Calculated properties

When tetragonal HfO<sub>2</sub>:Gd,Ta (P42/nmc, 3.12% Gd and 3.12% Ta relative to all cations) (stress-free, one quasi-random Hf30GdTaO64 cell) is calculated with LDA (remark: the same calculation in r2SCAN+rVV10 missed its lab check), the total energy relative to the ferroelectric orthorhombic phase (Pca21) is 60.2 meV per formula unit.
We ran GGA-PBEsol on wurtzite AlN alloyed with Zn and Ti at 8.33% and 8.33% of the cation sites, respectively ((0001) film at +2% biaxial strain, one quasi-random Al40Zn4Ti4N48 cell, single domain) (remark: not checked against measurements) and found that its C<sub>11</sub> is 319 GPa, its C<sub>12</sub> is 117 GPa, its C<sub>13</sub> is 112 GPa, its C<sub>33</sub> is 247 GPa and its C<sub>44</sub> is 107 GPa.
We ran transition-state theory on ωB97M-V//r2SCAN+rVV10 on the reaction AcOH → OAc* + H* (by O-H scission; AcOH = acetic acid) on amorphous Al2O3 with 7.2 OH per nm² (1.11 nm² cell, gas at 10 Pa) (remark: r2SCAN+rVV10 missed its lab check on sticking probabilities; includes a surface proton's move; one patch of a glass that a learned potential made; the slab has a lower form) and found that its log k (base 10, k in s⁻¹) for the surface reaction from the adsorbed state at 250 °C is 10.6.
We ran HSE06+rVV10 on r2SCAN+rVV10 geometries on h-BN monolayer, free-standing, with a 21.8° tilt grain boundary of 5- and 7-membered rings with like-atom B-B bonds, and one Cr atom (remark: the same calculation in r2SCAN+rVV10 missed its lab check) and found that its binding energy at the most stable site, relative to the free atom (positive = bound) is 0.54 eV, its energy at the penetration transition state, referenced to the free atom is 2.92 eV, its lowest-energy-site energy with respect to an adatom on the pristine monolayer is -0.35 eV and its transition-state energy for passing through the sheet, relative to an adatom on the pristine sheet is 3.10 eV.
We ran HSE06 on substitutional nitrogen on the oxygen site in Pb<sub>2</sub>ZrTiO<sub>6</sub> (R3m, #160) (on the 9b site with 1 Zr + 1 Ti + 1 Pb neighbours at a mean 2.19 Å, with the pure elements as reservoirs) (remark: not checked against measurements) and found that its formation energy with the Fermi level at midgap is 4.18 eV, its defect charge state q (E<sub>F</sub> at midgap) is -1 e, its E<sub>f</sub>(q = +4, E<sub>F</sub> = E<sub>VBM</sub>) is -0.41 eV and its E<sub>f</sub>(q = -1, E<sub>F</sub> = E<sub>VBM</sub>) is 6.14 eV.
When the reaction CH3C(C)CCH3* + O* → CH3C(C)CCH2* + OH* on Ru(0001) is calculated with RPBE//rev-vdW-DF2 (remark: not checked against measurements), the reaction energy relative to isolated adsorbed species, without coadsorbate interactions is 0.45 eV.
When substitutional germanium on the boron site in BN (F-43m, #216) (charge +1, no free-carrier scattering, 1e20 defects/cm³, 300 K, relaxation-time approximation) is calculated with HSE06 (partly with r2SCAN force constants) + T-matrix and Boltzmann transport (remark: the same calculation in r2SCAN missed its lab check on dopants that give free carriers; the defect's scattering is probably a little low; from a small supercell, whose images affect the defect strongly), the vibrational frequency below which modes carry 50% of the phonon heat flux is 11 THz and the phonon mean free path at 50% cumulative thermal conductivity is 100 nm.
We ran RPBE on the jump of one solute In atom into a neighboring W vacancy in W (Im-3m) (2.74 Å jump with fractional vector 0.5, 0.5, 0.5) (remark: not checked against measurements) and found that its migration barrier is 0.39 eV.
We ran rev-vdW-DF2//r2SCAN+rVV10 on the reaction AlCH3(g) + NH2* → NH(AlH(CH3))* (insertion in a surface bond) at a surface Ga atom on otherwise H-terminated GaN(0001) (H on three top atoms in four, a neighbouring Ga bears H, 1.05 nm² cell) (remark: not checked against measurements; the surface rearranged as it relaxed) and found that its adsorption energy prior to reaction, negative for binding is -3.46 eV and its ΔE<sub>rxn</sub> from the separated reactants to the product is -3.06 eV.
We ran transition-state theory on optB88-vdW//r2SCAN+rVV10 on the reaction O-H* + MoCl5 → O-MoCl4* + HCl at a full inhibitor layer of (dimethylamino)trimethylsilane (bound by SiMe3(NMe2) + H* → SiC3H9* + C2H7N; 2.8 per nm²), less one molecule per cell, on amorphous SiO<sub>2</sub> surface with an OH density of 4.1 nm⁻² (1.45 nm² cell, gas at 10 Pa) (remark: not checked against measurements; one patch of a glass that a learned potential made; the slab has a lower form; with estimated vibrations) and found that its Arrhenius E<sub>a</sub> of the reaction from the adsorbed state at 400 °C is 0.84 eV, its log k (base 10, k in s⁻¹) for the surface reaction from the adsorbed state at 400 °C is 5.8 and its log10 of the reaction probability per impingement at T = 400 °C is -5.4.
We ran HISS on a complex of substitutional lanthanum on the hafnium site and an oxygen monovacancy in monoclinic HfO<sub>2</sub> (on the O site with 3 Hf neighbours at a mean 2.08 Å, net spin 1 μB at charge 0 and 0 μB at charge -1) (remark: this method missed its lab check) and found that its acceptor ionization energy (0/−1) is 5.25 eV and its E<sub>c</sub> − ε(0/−1) is 1.32 eV.
When the gas-phase reaction MgH(NH<sub>2</sub>)⁻ → MgH⁻ + NH<sub>2</sub> is calculated with ωB97M-V//ωB97X-D3(BJ) (remark: not checked against measurements; the ion is at best metastable), the energy change on dissociation at 0 K is 2.83 eV.
We ran r2SCAN+rVV10 on the reaction Li* + F* + HBr(g) → LiBr* + HF(g) at a top Li atom (originally bonded to 5 F) on LiF(100) (1.18 nm² cell) (remark: not checked against measurements) and found that its energy change on ligand uptake is 0.33 eV.
We ran PBE0-D3(BJ)//ωB97X-D3(BJ) on the gas-phase dissociation GeCl4(PMe3) → GeCl4 + PMe3 (remark: not checked against measurements) and found that its bond dissociation energy at 0 K is 0.53 eV.
We ran HSE06 on r2SCAN+rVV10 geometries on SnS-structured monolayer GeSe (at -4% biaxial strain, relaxed from a polar start) (remark: not checked against measurements) and found that its valence band maximum relative to the vacuum above (at 0.80 of the way from Γ to X) is -4.432 eV and its conduction band minimum at 0.82 of the way along Γ–Y relative to the top vacuum level is -3.364 eV.
When the gas-phase reaction SnH3(vinyl) → SnH4 + C2H2 is calculated with ωB97M(2)//PBE0-D3(BJ) (remark: not checked against measurements), the ΔH(298 K) of reaction is 149.7 kJ mol⁻¹.